Simulation summary

F/AlN(0001) at θ = 0.75 F per surface Al, surface Al atom (bonded to 3 N, and to N of the adsorbate; 1.6 Å below the adsorbate-free surface's top heavy atom; one of 2 alike) beside intact adsorbed Hf(NMe2)4, coverage 1.00 per nm² by r2SCAN ΔSCF on r2SCAN+rVV10 geometries (remark: its lab check passed, but had no case like this; the slab has an unscreened polarization field; partly dissociated, with a bond stretched by over 18%; the slab's own field lowers the top's lines by roughly 0.55 eV against the substrate's; a bond of the surface opens) => core-level Al 2p3/2 binding-energy shift (relative to the substrate's own line) 0.05 eV, initial-state part of the Al 2p3/2 shift (relative to the substrate's own line) 0.05 eV